Computed values

## ZnTa2O6 (zinc tantalum oxide) (P-31m, no. 162)
r²SCAN results
ΔE_f: -2.7 eV/atom

## Zr12Sn2TcSiO32 (P1)
r²SCAN results
ΔE_f: -3.3 eV/atom

## LaTcRuSi2 (lanthanum technetium ruthenium silicide) (I-4m2, no. 119)
r²SCAN results
ΔE_f: -0.8 eV/atom

## K4O(SO4) (Cmc21)
r2SCAN+rVV10 results
ΔE_f: -1.8 eV/atom

## La11AgAl6B60 (lanthanum silver aluminum boride) (P4/mmm, no. 123)
r²SCAN results
ΔE_f: -0.6 eV/atom

## ordered Ga0.5Al0.5N (Cmmm, no. 65)
r²SCAN results
ΔE_f: -1.1 eV/atom

## ZrPtGe (zirconium platinum germanide) (P-62m, no. 189)
r²SCAN results
ΔE_f: -1.0 eV/atom

## TaN (tantalum nitride) (P-6m2, no. 187)
r²SCAN results
ΔE_f: -1.3 eV/atom
measured: TaN (phase not stated): formation enthalpy -252.3 kJ/mol (298 K)

## LiLu2Te4 (lithium lutetium telluride) (R-3m, no. 166)
r²SCAN results
ΔE_f: -1.3 eV/atom

## cubic V2ZrO7 (Pa-3, no. 205)
r²SCAN results
ΔE_f: -2.9 eV/atom

## ZrNbRu2 intermetallic (Fm-3m, no. 225)
r²SCAN results
ΔE_f: -0.5 eV/atom

## Mg3Ga2Se6 (magnesium gallium selenide) (C2, no. 5)
r²SCAN results
ΔE_f: -1.1 eV/atom

## CsSc3O5 (cesium scandium oxide) (Pmmm, no. 47), NSP calculation
r2SCAN+rVV10 results
ΔE_f: -3.5 eV/atom

## CsTh3N4 (R-3m)
r2SCAN+rVV10 results
ΔE_f: -1.5 eV/atom

## MoV7Ta7PoO40 (Cm, no. 8)
r2SCANh results
ΔE_f: -2.7 eV/atom

## NiAl2Te4 (nickel aluminum telluride) (R-3m, no. 166)
r2SCAN+rVV10 results
ΔE_f: -0.4 eV/atom